Relaxed structures from a DFT study of Sc on Al's site in In3AlAs4 (P-43m)

They can include metastable forms and reference structures, such as a clean host or a free molecule. Learned potentials proposed many of the starting structures, and made any amorphous part.

A periodic cell (Al5As24In18Sc), relaxed in r2SCAN+rVV10 with forces of up to 0.14 eV/Å left:
48
Lattice="-5.9727 -5.9727 5.9727 -5.9727 5.9727 5.9727 -5.9727 0 -11.9455" pbc="T T T"
As -7.385 1.408 -7.429
Sc -11.949 -5.956 -5.964
In -8.922 -2.951 -5.962
Al -5.957 0.001 -5.994
In -8.932 2.95 -5.988
As -4.561 1.45 -4.568
As -10.438 -4.455 -4.457
As -7.375 -1.398 -4.537
As -10.519 1.435 -4.547
In -5.968 -2.979 -2.985
In -14.899 -0.015 -3.007
In -8.966 0.012 -2.995
In -3.022 0.015 -3.02
In -11.954 2.95 -2.952
In -11.935 -2.942 -2.949
As -10.512 -1.39 -1.403
As -4.533 -1.431 -1.436
As -13.387 1.407 -1.401
As -7.404 1.438 -1.446
As -10.505 4.536 -1.439
In -8.961 -2.973 -0.002
Al -11.951 0.006 0.034
Al -5.972 0.006 -0.033
In -8.96 2.98 -0.003
As -13.393 -1.431 1.432
As -7.41 -1.391 1.403
As -10.513 1.436 1.444
As -4.533 1.408 1.4
As -7.418 4.535 1.436
In -5.981 -2.944 2.944
In -5.968 2.953 2.948
In -11.955 -2.976 2.978
In -14.899 0.017 3.021
In -8.956 0.008 2.996
In -3.017 -0.015 3.003
As -7.472 -4.463 4.455
As -10.543 -1.405 4.538
As -7.399 1.435 4.542
As -4.486 4.469 4.477
As -4.557 -1.439 4.557
As -13.358 1.448 4.569
In -8.99 -2.956 5.957
Al -11.962 -0.003 5.993
Al -5.973 0.002 5.971
In -8.994 2.947 5.978
As -7.388 -1.439 7.385
As -10.534 1.403 7.426
As -7.471 4.457 7.467

A periodic cell (Al5As24In18Sc, charge +2), relaxed in r2SCAN+rVV10:
48
Lattice="-5.9727 -5.9727 5.9727 -5.9727 5.9727 5.9727 -5.9727 0 -11.9455" pbc="T T T"
As -7.62 -1.645 -10.284
As -7.429 1.38 -7.453
As -10.588 -1.493 -7.317
In -8.862 -3.028 -6.071
Al -5.987 -0.027 -6.008
Al -11.922 0.006 -5.917
In -8.851 3.004 -5.912
As -10.302 -4.987 -4.987
As -7.39 -1.469 -4.572
As -10.449 1.434 -4.568
As -4.595 1.426 -4.616
In -8.891 0.007 -3.026
In -3.11 0.017 -3.039
In -11.825 2.97 -2.977
In -12.064 -2.877 -2.872
In -14.874 0.07 -2.94
As -10.43 -1.434 -1.464
As -4.552 -1.435 -1.416
As -13.224 1.414 -1.448
As -7.386 1.455 -1.449
As -10.469 4.578 -1.446
As -16.297 -0.994 -0.952
In -8.942 -3.011 0.005
Al -11.868 -0.022 0.012
Al -5.995 0.022 -0.029
Sc -0.571 0.014 0.019
In -8.951 2.984 -0.013
As -7.409 -1.39 1.385
As -10.467 1.429 1.434
As -4.526 1.43 1.44
As -7.437 4.593 1.444
As -13.229 -1.468 1.456
In -5.982 -2.923 2.919
In -6.161 2.857 2.865
In -11.862 -3.012 3.018
In -14.834 -0.071 2.954
In -8.917 0.012 2.996
In -11.915 2.982 2.967
In -3.125 -0.061 3.076
As -7.636 -4.327 4.334
As -10.55 -1.348 4.54
As -13.381 1.456 4.507
As -7.405 1.445 4.64
In -9.061 -2.904 5.953
Al -11.999 0.017 5.953
In -9.085 2.916 6.03
As -7.436 -1.432 7.395
As -10.586 1.352 7.454

A periodic cell (Al5As24In18Sc, charge -2), relaxed in r2SCAN+rVV10:
48
Lattice="-5.9727 -5.9727 5.9727 -5.9727 5.9727 5.9727 -5.9727 0 -11.9455" pbc="T T T"
In -8.945 -0.05 -8.961
As -10.5 -1.424 -7.355
As -7.373 1.402 -7.435
As -10.545 4.569 -7.358
Al -11.94 0.018 -5.96
Al -5.96 -0.023 -6.022
In -8.914 3.002 -6.032
In -8.948 -3.023 -5.931
As -10.518 -4.58 -4.563
As -10.468 1.432 -4.572
As -4.544 1.378 -4.599
As -13.317 -1.434 -4.503
As -7.379 -1.432 -4.549
As -13.407 4.425 -4.477
In -2.987 -0.077 -3.061
In -11.853 -3.023 -2.973
In -8.924 0.015 -2.99
In -11.905 2.913 -2.963
In -14.905 -0.057 -2.939
As -7.357 1.485 -1.483
As -10.487 4.531 -1.46
As -10.496 -1.392 -1.414
As -4.539 -1.424 -1.441
As -13.364 1.404 -1.395
Al -5.952 0.055 -0.058
In -8.961 -2.962 0.027
Al -11.944 -0.004 0.034
In -8.955 2.972 -0.024
As -13.356 -1.434 1.447
As -7.382 -1.344 1.372
As -10.504 1.423 1.434
As -4.502 1.413 1.41
As -7.367 4.49 1.404
In -11.836 -2.947 2.946
In -5.905 -2.864 2.905
In -8.944 -0.005 3.001
In -14.889 0.056 2.994
In -11.937 2.976 2.991
In -5.894 2.99 2.996
As -7.64 -4.254 4.251
As -7.383 1.436 4.539
As -10.533 -1.355 4.595
As -13.358 1.464 4.598
Sc -6.272 -5.805 5.822
In -8.976 -2.896 6.022
Al -11.955 0.035 6.014
In -8.972 2.967 5.977
As -10.493 1.412 7.451

A periodic cell (Al5As24In18Sc, charge -2, atomic moments summing to 1 μB), relaxed in r2SCAN+rVV10:
48
Lattice="-5.9727 -5.9727 5.9727 -5.9727 5.9727 5.9727 -5.9727 0 -11.9455" pbc="T T T"
As -10.534 -1.413 -7.371
As -7.361 1.416 -7.447
In -8.938 2.99 -6.068
In -8.928 -2.965 -5.981
Al -11.959 -0.011 -5.956
Al -5.955 0.017 -5.995
As -13.347 -1.473 -4.557
As -7.382 -1.386 -4.554
As -10.498 1.448 -4.579
As -4.545 1.465 -4.581
As -10.414 -4.525 -4.523
In -11.854 -2.992 -2.999
In -5.966 -2.949 -2.994
In -14.887 -0.059 -2.988
In -8.965 0.028 -3.003
In -3.009 0.018 -3.018
In -11.919 2.934 -2.951
As -7.391 1.449 -1.451
As -16.484 -1.391 -1.426
As -10.522 -1.374 -1.411
As -4.54 -1.416 -1.418
As -13.361 1.401 -1.4
As -10.502 4.544 -1.433
In -8.953 -2.941 -0.026
Al -11.957 -0.001 0.042
Al -5.977 0.02 -0.024
In -8.968 2.968 -0.007
Sc -0.176 -0.069 0.143
As -13.386 -1.453 1.429
As -7.403 -1.384 1.396
As -10.527 1.434 1.445
As -4.539 1.445 1.386
As -7.427 4.524 1.434
In -11.924 -2.958 2.982
In -5.963 -2.941 2.951
In -14.882 0.018 3.01
In -8.944 0.02 2.985
In -3.036 0.025 3.002
In -5.908 3.017 2.984
As -7.444 -4.481 4.439
As -10.539 -1.368 4.549
As -7.373 1.436 4.53
As -13.349 1.465 4.568
In -8.959 -2.962 5.906
In -9.03 2.888 5.948
Al -11.975 0.004 6.005
As -10.538 1.37 7.443
As -7.621 4.325 7.582

A periodic cell (Al5As24In18Sc, charge -4), relaxed in r2SCAN+rVV10:
48
Lattice="-5.9727 -5.9727 5.9727 -5.9727 5.9727 5.9727 -5.9727 0 -11.9455" pbc="T T T"
As -7.265 1.331 -7.5
As -10.494 -1.428 -7.412
In -8.991 -3.074 -5.985
Al -5.873 -0.009 -5.964
In -8.771 2.825 -6.014
As -10.557 -4.748 -4.71
As -13.316 -1.489 -4.573
As -7.411 -1.432 -4.63
As -10.493 1.417 -4.571
As -4.376 1.24 -4.415
In -11.796 -3.07 -3.11
In -5.91 -2.89 -3.051
In -14.817 -0.008 -3.062
In -11.944 3.043 -3.055
In -8.953 -0.064 -2.995
In -2.638 -0.305 -2.694
As -13.3 1.45 -1.466
As -7.352 1.397 -1.511
As -10.476 4.565 -1.521
As -10.53 -1.476 -1.422
As -16.102 -1.403 -1.331
As -4.609 -1.425 -1.321
In -9.001 2.896 -0.145
In -9.006 -3.045 0.034
Al -11.945 -0.038 -0.043
Al -5.928 0.137 0.071
As -7.457 4.482 1.185
As -7.434 -1.358 1.312
As -13.283 -1.506 1.412
As -10.541 1.399 1.382
As -1.689 -1.554 1.495
As -4.837 1.663 1.715
In -11.807 -3.039 2.94
In -14.863 0.014 2.871
In -8.928 0.02 2.949
In -3.095 0.103 2.933
In -6.07 -2.864 2.964
In -6.329 3.536 3.452
As -10.545 -1.35 4.517
As -13.387 1.523 4.453
As -7.571 -4.23 4.587
As -7.458 1.393 4.619
Sc -6.257 5.719 5.659
Al -12.06 0.027 5.866
Al -5.969 -0.049 5.957
In -9.202 -2.916 6.138
In -9.164 2.817 6.054
As -10.711 1.304 7.522

A periodic cell (Al5As24In18Sc, charge -4, atomic moments summing to 1 μB), relaxed in r2SCAN+rVV10:
48
Lattice="-5.9727 -5.9727 5.9727 -5.9727 5.9727 5.9727 -5.9727 0 -11.9455" pbc="T T T"
As -7.294 1.312 -7.485
As -10.484 -1.411 -7.424
In -9.001 -3.05 -5.977
Al -5.86 -0.014 -5.982
In -8.787 2.813 -5.978
As -10.56 -4.673 -4.638
As -7.382 -1.45 -4.644
As -10.512 1.403 -4.557
As -4.372 1.23 -4.416
In -11.874 -3.034 -3.062
In -11.984 3.054 -3.076
In -5.923 -2.917 -3.038
In -8.939 -0.075 -3.03
In -14.8 -0.003 -3.029
In -2.553 -0.287 -2.668
As -7.357 1.378 -1.531
As -10.481 4.536 -1.529
As -16.102 -1.474 -1.385
As -10.516 -1.466 -1.433
As -4.566 -1.444 -1.361
As -13.308 1.472 -1.445
In -8.984 2.887 -0.159
In -9.017 -3.065 0.033
Al -11.932 -0.014 -0.034
Al -5.926 0.094 0.034
As -7.453 4.47 1.178
As -7.422 -1.39 1.307
As -13.279 -1.494 1.407
As -1.642 -1.508 1.413
As -10.512 1.407 1.394
As -4.862 1.628 1.688
In -11.813 -3.047 2.931
In -14.872 0.006 2.887
In -3.089 0.08 2.884
In -6.077 -2.881 2.994
In -8.915 -0.014 2.959
In -6.379 3.573 3.489
As -10.566 -1.344 4.51
As -13.386 1.506 4.462
As -7.611 -4.189 4.623
As -7.469 1.399 4.61
Sc -6.184 5.792 5.618
Al -12.055 0.019 5.889
Al -5.966 -0.032 5.939
In -9.167 2.806 6.093
In -9.244 -2.888 6.161
As -7.354 -1.451 7.355
As -10.714 1.282 7.552

A periodic cell (Al5As24In18Sc, charge -3, atomic moments summing to 0.5 μB), relaxed in r2SCAN+rVV10:
48
Lattice="-5.9727 -5.9727 5.9727 -5.9727 5.9727 5.9727 -5.9727 0 -11.9455" pbc="T T T"
As -7.287 1.33 -7.485
As -10.491 -1.425 -7.406
In -8.99 -3.064 -5.981
Al -5.876 -0.005 -5.97
In -8.787 2.822 -5.989
As -10.566 -4.683 -4.662
As -7.405 -1.433 -4.631
As -10.505 1.41 -4.559
As -4.385 1.241 -4.42
In -11.852 -3.038 -3.069
In -5.942 -2.905 -3.04
In -8.945 -0.058 -3.006
In -14.826 -0.003 -3.045
In -11.955 3.026 -3.039
In -2.616 -0.293 -2.704
As -7.353 1.396 -1.516
As -10.485 4.552 -1.512
As -16.123 -1.452 -1.372
As -10.514 -1.463 -1.425
As -4.583 -1.437 -1.354
As -13.315 1.444 -1.449
In -8.987 2.904 -0.147
In -9.014 -3.06 0.034
Al -11.934 -0.025 -0.023
Al -5.934 0.1 0.048
As -7.442 4.491 1.179
As -7.431 -1.384 1.321
As -13.297 -1.492 1.416
As -10.52 1.422 1.4
As -1.644 -1.543 1.478
As -4.819 1.622 1.678
In -11.819 -3.036 2.93
In -14.887 0.012 2.889
In -3.085 0.077 2.925
In -6.046 -2.868 2.965
In -8.925 0 2.957
In -6.355 3.528 3.44
As -10.548 -1.359 4.513
As -13.39 1.508 4.459
As -7.568 -4.215 4.574
As -7.456 1.394 4.605
Sc -6.225 5.755 5.641
Al -12.039 0.027 5.868
Al -5.974 -0.04 5.952
In -9.206 -2.92 6.129
In -9.14 2.828 6.053
As -7.368 -1.47 7.366
As -10.686 1.313 7.513

A periodic cell (Al5As24In18Sc, charge -3, atomic moments summing to 1.4 μB), relaxed in r2SCAN+rVV10:
48
Lattice="-5.9727 -5.9727 5.9727 -5.9727 5.9727 5.9727 -5.9727 0 -11.9455" pbc="T T T"
As -7.37 1.372 -7.471
As -10.515 -1.442 -7.379
Al -5.979 -0.028 -6.026
In -8.872 2.907 -5.987
In -8.97 -3.019 -5.918
As -10.54 -4.62 -4.595
As -13.301 -1.447 -4.563
As -7.401 -1.406 -4.551
As -10.527 1.429 -4.564
As -4.603 1.413 -4.599
In -11.851 -3.017 -3
In -6.013 -2.984 -2.973
In -14.854 -0.023 -3.027
In -8.973 0.018 -2.998
In -3.068 -0.028 -3.045
In -11.972 2.946 -2.958
As -16.313 -1.554 -1.533
As -10.504 4.527 -1.45
As -4.56 -1.457 -1.42
As -10.51 -1.397 -1.399
As -13.382 1.393 -1.382
As -7.402 1.434 -1.442
In -8.977 -2.955 0.045
Al -11.951 -0.017 0.033
Al -5.979 0.006 -0.029
In -8.976 2.971 -0.004
As -13.366 -1.458 1.44
As -7.398 -1.383 1.423
As -10.544 1.433 1.45
As -4.552 1.411 1.392
As -7.421 4.51 1.437
In -11.909 -2.976 3.001
In -5.98 -2.955 2.981
In -14.93 0.029 2.964
In -8.963 0.017 3.003
In -3.019 -0.045 2.97
In -5.95 2.96 2.986
As -7.606 -4.416 4.398
As -10.577 -1.346 4.572
As -7.413 1.437 4.564
As -13.415 1.456 4.584
Sc -6.062 5.908 5.756
In -9.004 -2.899 5.981
Al -12.016 0.023 6.005
Al -5.964 -0.011 5.95
In -9.01 2.945 6.038
As -10.563 1.375 7.444
As -7.46 4.465 7.45

A periodic cell (Al5As24In18Sc, charge -1, atomic moments summing to 0.6 μB), relaxed in r2SCAN+rVV10:
48
Lattice="-5.9727 -5.9727 5.9727 -5.9727 5.9727 5.9727 -5.9727 0 -11.9455" pbc="T T T"
As -7.358 1.418 -7.457
As -10.521 -1.417 -7.376
In -8.915 -2.958 -5.962
Al -11.949 0.007 -5.964
Al -5.956 0.011 -6.013
In -8.907 2.973 -6.032
As -10.486 1.437 -4.57
As -4.554 1.453 -4.591
As -10.43 -4.504 -4.521
As -13.354 -1.433 -4.542
As -7.363 -1.394 -4.548
In -11.864 -2.965 -2.993
In -5.952 -2.967 -2.989
In -14.899 -0.028 -2.978
In -8.951 0.012 -3.001
In -3.009 0.011 -3.049
In -11.912 2.938 -2.958
As -7.385 1.452 -1.461
As -16.445 -1.447 -1.439
As -10.507 -1.378 -1.406
As -4.516 -1.425 -1.437
As -13.361 1.414 -1.406
As -10.488 4.544 -1.442
In -8.949 -2.956 -0.011
Al -11.946 0.009 0.031
Al -5.955 0.025 -0.049
Sc -0.133 0.033 0.005
In -8.945 2.98 -0.007
As -13.373 -1.433 1.432
As -7.39 -1.373 1.382
As -10.509 1.442 1.434
As -4.518 1.417 1.386
As -7.394 4.52 1.436
In -5.952 -2.913 2.931
In -11.919 -2.962 2.972
In -14.892 0.029 2.998
In -8.941 0.016 2.981
In -3.006 -0.013 2.998
In -5.897 2.979 2.976
As -7.519 -4.392 4.384
As -10.54 -1.371 4.541
As -7.38 1.433 4.524
As -13.353 1.463 4.561
In -8.985 -2.926 5.952
Al -11.967 0.014 5.996
In -8.988 2.92 5.967
As -10.528 1.398 7.43
As -7.512 4.392 7.514

A periodic cell (Al11As48In36Sc), relaxed in r2SCAN+rVV10:
96
Lattice="5.9727 11.9455 5.9727 5.9727 5.9727 -11.9455 -5.9727 11.9455 -5.9727" pbc="T T T"
As 1.508 19.433 -16.409
In -0.003 14.899 -14.898
As 1.43 16.489 -13.371
Al 0.005 11.944 -11.945
In -2.988 14.928 -11.937
In 2.988 14.929 -11.946
Al 0 17.916 -11.944
In 2.985 20.906 -11.94
As 4.544 10.518 -10.516
As 1.43 13.371 -10.52
As -1.428 16.489 -10.517
As 4.548 16.485 -10.52
As 1.428 19.345 -10.517
As 4.543 22.467 -10.517
In 0.01 8.956 -8.962
In 2.986 11.945 -8.96
In 0 14.926 -8.964
In 5.972 14.926 -8.959
In 2.989 17.914 -8.967
In 5.967 20.904 -8.961
In 2.982 23.884 -8.955
In 5.975 8.993 -8.923
As 4.543 7.4 -7.399
As 1.429 10.516 -7.401
As 7.405 10.542 -7.376
As -1.427 13.373 -7.402
As 4.542 13.371 -7.399
As 1.431 16.483 -7.413
As 7.399 16.484 -7.403
As 4.547 19.339 -7.407
As 1.423 22.455 -7.4
As 7.386 22.48 -7.414
As 4.533 25.3 -7.38
Al 0 5.972 -5.969
In 2.981 8.953 -5.973
Sc -5.97 11.94 -5.969
Al 0.001 11.943 -5.973
Al 5.956 11.944 -5.959
In 2.984 14.929 -5.976
In 8.922 14.893 -5.969
In -2.951 14.965 -5.97
Al 0.014 17.916 -5.99
Al 5.974 17.913 -5.975
In 2.995 20.905 -5.982
In 8.93 20.935 -5.976
As 4.546 16.483 -4.55
As 1.446 19.329 -4.571
As 4.569 22.451 -4.562
As 1.424 7.399 -4.543
As -1.426 10.516 -4.544
As 4.533 10.51 -4.542
As 1.427 13.372 -4.545
As 7.374 13.356 -4.526
As 10.434 16.402 -4.464
As -1.404 16.514 -4.541
As 7.404 19.341 -4.548
In -0.002 3.018 -3.018
In -2.988 5.981 -2.988
In 2.986 5.973 -2.988
In -0.001 8.957 -2.986
In 5.97 8.956 -2.99
In -2.957 11.948 -2.958
In 2.979 11.941 -2.984
In 0.005 14.934 -2.989
In 5.964 14.934 -2.978
In 2.991 17.912 -2.992
In 8.929 17.911 -2.955
In 0.003 20.867 -3.023
In 3.019 23.884 -3.017
As 1.508 22.377 -1.512
As 1.43 4.545 -1.428
As -1.427 7.399 -1.427
As 4.546 7.397 -1.431
As 1.426 10.511 -1.425
As -1.412 13.383 -1.412
As 4.539 13.367 -1.427
As 1.43 16.494 -1.431
As 7.385 16.48 -1.404
As -1.427 19.347 -1.427
As 4.566 19.328 -1.44
Al 0.001 5.971 0.001
In 2.987 8.952 -0.002
Al 0.001 11.939 0.001
Al 5.971 11.941 0
In 2.985 14.931 -0.006
Al 0.001 17.917 -0.001
In 3.02 20.872 -0.005
As 1.428 7.398 1.428
As 4.543 10.512 1.425
As 1.413 13.379 1.413
As 7.398 13.368 1.431
As 4.53 16.508 1.412
As 1.426 19.349 1.425
In 2.987 5.977 2.987
In 2.958 11.944 2.957
As 4.468 13.452 4.465

A periodic cell (Al5As24In18Sc), relaxed in HSE06:
48
Lattice="-5.9727 -5.9727 5.9727 -5.9727 5.9727 5.9727 -5.9727 0 -11.9455" pbc="T T T"
As -7.388 1.415 -7.427
Sc -11.949 -5.958 -5.966
In -8.924 -2.949 -5.966
Al -5.961 0.005 -5.988
In -8.93 2.949 -5.98
As -4.555 1.451 -4.565
As -7.378 -1.406 -4.538
As -10.514 1.431 -4.541
As -10.426 -4.449 -4.449
In -5.969 -2.978 -2.984
In -11.937 -2.942 -2.952
In -14.903 -0.012 -3.006
In -8.959 0.005 -2.993
In -3.021 0.005 -3.025
In -11.947 2.951 -2.952
As -10.51 -1.396 -1.407
As -4.535 -1.432 -1.435
As -13.385 1.415 -1.407
As -7.405 1.44 -1.445
As -10.509 4.535 -1.432
In -8.959 -2.973 -0.002
Al -11.949 0.007 0.028
Al -5.973 0.008 -0.028
In -8.961 2.979 -0.002
As -13.386 -1.433 1.434
As -7.409 -1.397 1.406
As -10.516 1.44 1.443
As -4.534 1.415 1.405
As -7.415 4.534 1.43
In -5.979 -2.943 2.947
In -5.972 2.953 2.948
In -11.951 -2.978 2.98
In -14.9 0.005 3.023
In -8.96 0.004 2.99
In -3.017 -0.013 3.004
As -7.489 -4.452 4.446
As -10.541 -1.405 4.536
As -7.404 1.431 4.537
As -4.472 4.454 4.467
As -4.555 -1.435 4.555
As -13.363 1.449 4.562
In -8.994 -2.952 5.96
Al -11.96 0.003 5.989
Al -5.974 0.004 5.972
In -8.993 2.946 5.973
As -7.394 -1.435 7.388
As -10.531 1.412 7.424
As -7.482 4.446 7.479

A periodic cell (Al5As24In18Sc, charge +2), relaxed in HSE06:
48
Lattice="-5.9727 -5.9727 5.9727 -5.9727 5.9727 5.9727 -5.9727 0 -11.9455" pbc="T T T"
As -7.446 1.385 -7.442
As -10.583 -1.5 -7.324
In -8.839 -3.011 -6.083
Al -5.968 -0.016 -6.009
Al -11.921 0.006 -5.929
In -8.849 3.013 -5.889
As -10.205 -5.014 -5.006
As -7.39 -1.453 -4.578
As -10.46 1.449 -4.572
As -4.568 1.42 -4.608
In -8.907 0.011 -3.041
In -3.107 -0.006 -3.03
In -5.885 2.931 -2.951
In -11.838 2.991 -2.997
In -14.877 0.104 -2.935
In -12.148 -2.779 -2.783
As -13.21 1.433 -1.461
As -7.399 1.438 -1.451
As -10.469 4.58 -1.467
As -4.568 -1.454 -1.438
As -10.418 -1.42 -1.445
As -16.239 -0.923 -0.886
In -8.934 -3.017 0.003
Al -11.865 -0.008 0.016
Al -5.997 -0.002 -0.037
In -8.966 2.984 -0.039
Sc -0.511 0.065 0.076
As -7.418 -1.4 1.396
As -10.464 1.441 1.437
As -4.521 1.408 1.418
As -7.451 4.583 1.429
As -13.201 -1.487 1.466
As -1.653 -1.631 1.632
In -6.255 2.753 2.771
In -5.999 -2.934 2.938
In -14.791 -0.093 2.968
In -8.95 -0.011 2.992
In -11.934 2.976 2.953
In -3.126 -0.063 3.072
As -7.633 -4.358 4.352
As -10.554 -1.373 4.542
As -13.372 1.451 4.513
As -7.437 1.429 4.633
In -9.058 -2.911 5.954
Al -11.983 0.015 5.962
In -9.098 2.928 6.015
As -7.456 -1.413 7.396
As -10.584 1.369 7.464

A periodic cell (Al5As24In18Sc, charge -2), relaxed in HSE06:
48
Lattice="-5.9727 -5.9727 5.9727 -5.9727 5.9727 5.9727 -5.9727 0 -11.9455" pbc="T T T"
In -8.947 -0.048 -8.963
As -10.495 -1.425 -7.357
As -7.373 1.396 -7.434
As -10.53 4.56 -7.359
Al -11.943 0.015 -5.964
Al -5.948 -0.012 -6.014
In -8.911 2.995 -6.029
In -8.946 -3.026 -5.932
As -10.513 -4.581 -4.559
As -7.383 -1.424 -4.554
As -10.474 1.435 -4.572
As -4.53 1.389 -4.584
As -13.324 -1.433 -4.503
As -13.405 4.427 -4.471
In -11.865 -3.028 -2.979
In -2.979 -0.079 -3.05
In -8.926 0.023 -2.993
In -11.911 2.913 -2.961
In -14.907 -0.053 -2.941
As -7.359 1.484 -1.477
As -10.488 4.533 -1.464
As -10.5 -1.396 -1.429
As -4.541 -1.43 -1.443
As -13.365 1.399 -1.394
Al -5.952 0.048 -0.05
In -8.962 -2.959 0.018
Al -11.939 -0.006 0.033
In -8.957 2.976 -0.028
As -13.365 -1.429 1.444
As -7.384 -1.356 1.378
As -10.501 1.427 1.436
As -4.506 1.42 1.414
As -7.372 4.491 1.4
In -11.854 -2.948 2.944
In -5.906 -2.867 2.911
In -8.942 -0.007 2.999
In -14.887 0.062 2.999
In -11.942 2.981 2.983
In -5.902 2.999 2.998
As -7.629 -4.263 4.264
As -7.386 1.441 4.537
As -10.533 -1.366 4.583
As -13.351 1.47 4.599
Sc -6.265 -5.814 5.822
In -8.977 -2.898 6.016
Al -11.95 0.03 6.011
In -8.968 2.975 5.979
As -10.492 1.417 7.448

A periodic cell (Al5As24In18Sc, charge -2), relaxed in HSE06:
48
Lattice="-5.9727 -5.9727 5.9727 -5.9727 5.9727 5.9727 -5.9727 0 -11.9455" pbc="T T T"
In -8.977 -0.042 -8.939
As -7.366 1.41 -7.452
As -10.515 -1.432 -7.351
Al -5.95 0.013 -6.022
In -8.906 2.972 -6.031
In -8.924 -2.993 -5.93
As -7.365 -1.394 -4.553
As -10.493 1.442 -4.571
As -4.549 1.416 -4.59
As -10.462 -4.524 -4.519
As -13.336 -1.421 -4.533
As -13.467 4.392 -4.427
In -11.866 -2.984 -2.983
In -5.964 -2.965 -2.99
In -14.908 -0.041 -2.974
In -8.948 0.02 -3.004
In -2.986 -0.018 -3.045
In -11.915 2.926 -2.948
As -7.38 1.462 -1.474
As -10.482 4.546 -1.452
As -16.447 -1.459 -1.439
As -10.499 -1.386 -1.408
As -4.51 -1.431 -1.437
As -13.37 1.404 -1.398
Al -5.949 0.033 -0.053
Sc -0.191 0.065 -0.061
In -8.961 -2.968 0.002
Al -11.941 0.008 0.039
In -8.941 2.99 -0.02
As -13.371 -1.435 1.439
As -7.401 -1.355 1.37
As -4.503 1.409 1.393
As -10.5 1.454 1.436
As -7.375 4.51 1.426
In -5.934 -2.871 2.909
In -11.892 -2.964 2.956
In -8.948 0.004 2.99
In -14.89 0.052 2.996
In -5.894 2.973 2.982
As -7.561 -4.318 4.331
As -7.384 1.428 4.524
As -10.546 -1.368 4.554
As -13.35 1.467 4.57
In -8.982 -2.898 5.976
Al -11.96 0.017 5.999
Al -5.976 0.011 5.973
In -8.979 2.928 5.986
As -10.528 1.399 7.439

A periodic cell (Al5As24In18Sc, charge -4, net moment 2 μB), relaxed in HSE06:
48
Lattice="-5.9727 -5.9727 5.9727 -5.9727 5.9727 5.9727 -5.9727 0 -11.9455" pbc="T T T"
As -7.298 1.308 -7.491
As -10.484 -1.416 -7.431
In -8.995 -3.035 -5.972
Al -5.853 -0.001 -5.983
In -8.785 2.827 -5.992
As -10.548 -4.655 -4.632
As -7.377 -1.434 -4.639
As -10.504 1.412 -4.564
As -4.368 1.235 -4.413
In -11.878 -3.035 -3.06
In -11.98 3.044 -3.072
In -5.93 -2.92 -3.039
In -8.948 -0.071 -3.03
In -14.812 -0.008 -3.028
In -2.551 -0.297 -2.655
As -7.359 1.381 -1.533
As -10.483 4.537 -1.534
As -16.117 -1.484 -1.4
As -10.516 -1.467 -1.433
As -4.569 -1.453 -1.367
As -13.318 1.47 -1.445
In -8.984 2.894 -0.157
In -9.016 -3.059 0.038
Al -11.937 -0.018 -0.03
Al -5.924 0.09 0.029
As -7.456 4.473 1.182
As -7.423 -1.386 1.315
As -13.29 -1.492 1.416
As -1.64 -1.521 1.427
As -10.511 1.408 1.396
As -4.855 1.62 1.68
In -11.813 -3.05 2.928
In -14.875 0.013 2.89
In -3.09 0.077 2.881
In -6.073 -2.887 2.988
In -8.921 -0.013 2.964
In -6.392 3.574 3.495
As -10.567 -1.354 4.514
As -13.389 1.507 4.467
As -7.605 -4.192 4.606
As -7.463 1.391 4.608
Sc -6.178 5.795 5.632
Al -12.053 0.017 5.891
Al -5.963 -0.038 5.943
In -9.155 2.809 6.086
In -9.232 -2.901 6.153
As -7.357 -1.457 7.359
As -10.705 1.291 7.545

A periodic cell (Al5As24In18Sc, charge -3, net moment 1 μB), relaxed in HSE06:
48
Lattice="-5.9727 -5.9727 5.9727 -5.9727 5.9727 5.9727 -5.9727 0 -11.9455" pbc="T T T"
As -7.299 1.325 -7.49
As -10.486 -1.427 -7.412
In -8.993 -3.052 -5.969
Al -5.873 0.007 -5.972
In -8.787 2.835 -5.991
As -10.567 -4.673 -4.657
As -7.399 -1.425 -4.629
As -10.498 1.416 -4.563
As -4.385 1.251 -4.42
In -11.86 -3.039 -3.066
In -5.95 -2.913 -3.04
In -8.948 -0.056 -3.009
In -14.83 -0.005 -3.041
In -11.956 3.015 -3.036
In -2.616 -0.291 -2.699
As -7.358 1.398 -1.516
As -10.49 4.552 -1.516
As -16.137 -1.464 -1.386
As -10.516 -1.462 -1.428
As -4.583 -1.446 -1.367
As -13.329 1.445 -1.441
In -8.984 2.914 -0.141
In -9.013 -3.054 0.036
Al -11.935 -0.023 -0.019
Al -5.933 0.092 0.041
As -7.438 4.497 1.189
As -7.429 -1.387 1.327
As -13.306 -1.486 1.422
As -10.515 1.427 1.402
As -1.639 -1.546 1.49
As -4.821 1.616 1.663
In -11.824 -3.039 2.928
In -14.896 0.016 2.89
In -3.091 0.08 2.915
In -6.039 -2.875 2.963
In -8.93 -0.003 2.958
In -6.369 3.525 3.447
As -10.546 -1.372 4.514
As -13.395 1.504 4.465
As -7.558 -4.224 4.566
As -7.453 1.387 4.603
Sc -6.218 5.753 5.654
Al -12.031 0.027 5.871
Al -5.967 -0.044 5.955
In -9.124 2.838 6.045
In -9.194 -2.934 6.125
As -7.369 -1.473 7.366
As -10.669 1.324 7.504
